First-principles data

Calculations on MnFe3Pt in Fmm2 with DFT-PBEsol (remark: doubtful: the cells may differ in a second way, such as a distortion that only some of them made, so their differences needn't come from the stated change) yield a density of states within about 0.4 eV of the Fermi energy of 1.063 states/eV per atom, an electron spin polarization in an energy window around E_F of -3.12 % and a largest single-site spin moment (m_max) of 2.996 μ_B. With DFT-PBEsol, we obtain for a substitutional Zn impurity at the Pt site in CrPt2Au in P4/mmm (1 in 16) a density of states within about 0.4 eV of the Fermi energy of 0.774 states/eV per atom, an electron spin polarization in an energy window around E_F of 80.11 %, a total magnetization of the cell of 27.04 μ_B and a largest single-site spin moment (m_max) of 3.106 μ_B. Calculations on a substitutional P impurity at the N site in LaRh2Si2N in I4/mmm (1 in 5) with N12 yield a density of states within about 0.4 eV of the Fermi energy of 0.440 states/eV per atom. Calculations on a substitutional Pb impurity at the Sn site in HfCuSn in I4/mmm (1 in 10) with DFT-PBEsol yield a density of states within about 0.4 eV of the Fermi energy of 0.376 states/eV per atom. With optB88-vdW, we obtain for a substitutional Sn impurity at the In site in Ti2Ir2Co2ZnIn in P-4m2 (1 in 4) a density of states within about 0.4 eV of the Fermi energy of 0.511 states/eV per atom, an electron spin polarization in an energy window around E_F of 34.39 %, a total magnetization of the cell of 5.115 μ_B and a largest single-site spin moment (m_max) of 0.681 μ_B. Calculations on a substitutional Ga impurity at the Al site in Y3AlC3 in Pmma (1 in 4) with DFT-PBEsol yield a density of states within about 0.4 eV of the Fermi energy of 0.311 states/eV per atom. Calculations on a substitutional In impurity at the Al site in Ag4Zn2Al in Cmmm (1 in 4) with DFT-r2SCAN (remark: doubtful) yield a density of states within about 0.4 eV of the Fermi energy of 0.261 states/eV per atom. With optB88-vdW, we obtain for a neutral Cu-on-Sc antisite in ScCu4Al in F-43m (24-atom cell) a density of states within about 0.4 eV of the Fermi energy of 0.385 states/eV per atom. With PBEsol+SOC, we obtain for LaCuIn3 in Fmm2 a density of states within about 0.4 eV of the Fermi energy of 0.354 states/eV per atom. With r2SCAN+SOC, we obtain for a neutral C interstitial in MgIn5Se8 in I-4m2 (28-atom cell) a density of states within about 0.4 eV of the Fermi energy of 0.098 states/eV per atom. With OFR2, we obtain for a substitutional S impurity at the Te site (site 3 of 3) in ordered InSbSe1.5Te1.5 in P1 (1 in 9) (remark: doubtful: the cells may differ in a second way, such as a distortion that only some of them made, so their differences needn't come from the stated change) a density of states within about 0.4 eV of the Fermi energy of 0.154 states/eV per atom. With N12, we obtain for TaIr2Cu in I4/mmm a density of states within about 0.4 eV of the Fermi energy of 0.557 states/eV per atom. Calculations on a substitutional Ir impurity at the In site (site 1 of 2) in indium antimonide-IV in Cmcm (1 in 12) with rev-vdW-DF2 yield a density of states within about 0.4 eV of the Fermi energy of 0.436 states/eV per atom. With DFT-PBEsol, we obtain for a neutral vacancy on the Ca sublattice (site 2 of 2) in ordered Ca4Sb2.5P0.5 in I-4 (28-atom cell) a density of states within about 0.4 eV of the Fermi energy of 0.364 states/eV per atom. Calculations on a substitutional Ti impurity at the Cu site in triclinic copper tungstate in P-1 (1 in 4) with DFT-HSE06 (remark: not the ground state) yield a density of states within about 0.4 eV of the Fermi energy of 0.011 states/eV per atom, a total magnetization of the cell of 1 μ_B and a largest single-site spin moment (m_max) of 0.791 μ_B. With vdW-DF2, we obtain for Bi substituting for Sn in Si2GeSn in Imm2 (1 in 8) a density of states within about 0.4 eV of the Fermi energy of 0.174 states/eV per atom. Calculations on a substitutional Zn impurity at the Ti site in TiAl2 in I41/amd (1 in 8) with DFT-HSE06 yield a density of states within about 0.4 eV of the Fermi energy of 0.334 states/eV per atom. With DFT-HSE06, we obtain for a neutral vacancy on the Pd sublattice (site 3 of 5) in ScPd14Au in P4/mmm (32-atom cell) a density of states within about 0.4 eV of the Fermi energy of 0.905 states/eV per atom. Calculations on a neutral vacancy on the Sn sublattice in Ni9Sn2Sb in I4/mmm (48-atom cell) with DFT-r2SCAN yield a density of states within about 0.4 eV of the Fermi energy of 0.998 states/eV per atom. With BEEF-vdW, we obtain for Re substituting for Mn in Zr2MnCu in P4/mmm (1 in 8) a density of states within about 0.4 eV of the Fermi energy of 0.883 states/eV per atom. Calculations on Ba2CaTcO6 in I4/m with DFT (LDA) yield a density of states within about 0.4 eV of the Fermi energy of 0.496 states/eV per atom. Calculations on a substitutional Fe impurity at the Co site (site 2 of 2) in Co4Pt5Cu in P4/mmm (25% Fe) with DFT-PBEsol yield a density of states within about 0.4 eV of the Fermi energy of 0.990 states/eV per atom, an electron spin polarization in an energy window around E_F of -44.44 %, a total magnetization of the cell of 10.16 μ_B and a largest single-site spin moment (m_max) of 2.892 μ_B. With DFT-HSE06, we obtain for a neutral vacancy on the W sublattice in ordered W0.5Mo0.5Si0.5Ge1.5 in Cm (36-atom cell) a density of states within about 0.4 eV of the Fermi energy of 0.116 states/eV per atom. With r2SCAN+rVV10, we obtain for a neutral vacancy on the W sublattice (site 1 of 3) in ordered W0.625Mo0.375 in P4/mmm (32-atom cell) a density of states within about 0.4 eV of the Fermi energy of 0.542 states/eV per atom.